Simulation summary

At the RPBE on r²SCAN geometries level, vacancy-mediated Pt diffusion in hexagonal niobium disilicide in P6<sub>2</sub>22, #180 (substitutional on the Nb site, paired with a Nb vacancy, chemical potentials limited by the elemental phases or spontaneous vacancy formation, competing compounds neglected) (remark: the same calculation in r2SCAN missed its lab check; an upper bound; diffusion in real samples may be far faster) shows a Q with thermal equilibrium vacancies (Nb-rich limit) of 7.88 eV and a Q with thermal equilibrium vacancies (Si-rich limit) of 6.29 eV.